AlB5N5As (P-6m2) / r2SCAN+D3(BJ) / hole conductivity effective mass (directional harmonic mean) 0.092 m_0 / median energy of optical transitions 3.675 eV
SiSn (P3m1) / PBEsol / hole conductivity effective mass (directional harmonic mean) 0.101 m_0
MgSc2HfO6 (P-6m2) / r2SCAN / hole conductivity effective mass (directional harmonic mean) 1.255 m_0
C$_{14}$H$_{22}$CuN$_{4}$ (P-1), P = 1 GPa / HSE06+D3(BJ) (remark: doubtful: the cell isn't fully relaxed) / hole conductivity effective mass (directional harmonic mean) 7.836 m_0 / largest on-site spin moment 0.687 μB
Ca$_{4}$Mg$_{2}$As$_{2}$BiSb (Cm), under uniaxial strain of +1% in the [001] direction, other dimensions fixed / r2SCAN / hole conductivity effective mass (directional harmonic mean) 0.462 m_0
Ba$_{2}$BiTaO$_{6}$ (Amm2) / PBEsol (remark: doubtful) / hole conductivity effective mass (directional harmonic mean) 0.384 m_0
Mg$_{2}$Sn$_{2}$SiO$_{8}$ (C2/m) / r2SCAN / hole conductivity effective mass (directional harmonic mean) 2.224 m_0
MgLiCuGeSTe$_{3}$ (P1) / LMBJ (remark: doubtful) / hole conductivity effective mass (directional harmonic mean) 0.632 m_0
CdAl$_{4}$Sb$_{4}$Se (R3m), -2.4% uniaxial strain parallel to [11-20] / r2SCAN / hole conductivity effective mass (directional harmonic mean) 0.225 m_0 / ΔE vs. the undeformed cell 4.322 meV per atom / uniaxial tensile stress (negative in compression) -1.956 GPa
InAl3STe5 (Cm), at 4.5 GPa / LDA (remark: doubtful) / hole conductivity effective mass (directional harmonic mean) 0.515 m_0
C$_{8}$H$_{6}$BrN$_{3}$O$_{2}$ (P-1), (001) biaxial strain, ε = -1.2% / rVV10 / hole conductivity effective mass (directional harmonic mean) 2.500 m_0 / ΔE vs. the undeformed cell 0.377 meV per atom / ⟨σ$_{∥}$⟩ (tension positive) -0.516 GPa
SrInAlS$_{4}$ (P4/nbm), keeping the SrGaAlS$_{4}$ lattice / r2SCAN+D3(BJ)-ATM / hole conductivity effective mass (directional harmonic mean) 1.280 m_0
Mg$_{3}$HgZnS$_{5}$ (R3m) / mBEEF / hole conductivity effective mass (directional harmonic mean) 0.563 m_0
CaPdO$_{3}$ (P6$_{3}$/mmc), P = 8 GPa / LDA / hole conductivity effective mass (directional harmonic mean) 1.852 m_0
C4H5NO3 (P212121), at 2 GPa / r2SCAN+D3(BJ) (remark: doubtful) / hole conductivity effective mass (directional harmonic mean) 5.688 m_0
rhombohedral selenium (R-3), P = 1.5 GPa / PBEsol+D3+SOC (remark: doubtful) / hole conductivity effective mass (directional harmonic mean) 1.556 m_0 [lab value: Se (trigonal, P3121) at ambient pressure: hole mass = 1.4 m_e (density-of-states)]